We ran r2SCAN+rVV10 on the reaction Ru(dmbd)(CO)3 → RuC9H10O3* (in which its C bonds to the surface's O; Ru(dmbd)(CO)3 = tricarbonyl(2,3-dimethylbutadiene)ruthenium) on clean amorphous HfO2 (1.19 nm² cell) (remark: not checked against measurements; one patch of a glass that a learned potential made) and found that its reaction energy from the separated reactants to the adsorbed products is -1.70 eV.
We ran ωB97M-V//r2SCAN+rVV10 on the reaction Co(CO)2* + H2 → Co(CO)(H2)* + CO on a-SiO2 (4.1 OH/nm²) bearing O-Co(CO)2* formed by O-H* + CpCo(CO)2 → O-Co(CO)2* + CpH (1.45 nm² cell) (remark: not checked against measurements; one patch of a glass that a learned potential made; the precursor's own reaction is doubtful; the slab has a lower form) and found that its reaction energy from the separated reactants to the adsorbed products is 0.67 eV, its overall reaction energy, separated reactants to separated products is 0.91 eV and its energy required to desorb the gaseous product is 0.24 eV.
When the reaction Ru(EtCp)(NC4H4) → C11H12NRu* + H* (by C-H scission, on the surface's metal atoms; Ru(EtCp)(NC4H4) = (ethylcyclopentadienyl)(pyrrolyl)ruthenium) at a full inhibitor layer of bis(dimethylamino)dimethylsilane (bound by SiMe2(NMe2)2 → SiC4H12N* + C2H6N*; 1.1 per nm²) on TiN(100) (clean surface) (1.78 nm² cell) is calculated with rev-vdW-DF2//r2SCAN+rVV10 (remark: not checked against measurements), the reaction energy from the separated reactants to the adsorbed products is 0.82 eV.
We ran r2SCAN+rVV10 on the reaction Hf(NMe2)4 → Hf(NMe2)3* + NMe2* (Hf(NMe2)4 = tetrakis(dimethylamido)hafnium) at a full inhibitor layer of p-toluidine (bound by toluidine → C7H8N* + ½ H2; 1.9 per nm²) on bare Ru(0001) (1.57 nm² cell) (remark: not checked against measurements; the inhibitors move aside, over an unknown barrier) and found that its reaction energy from the separated reactants to the adsorbed products is 0.18 eV.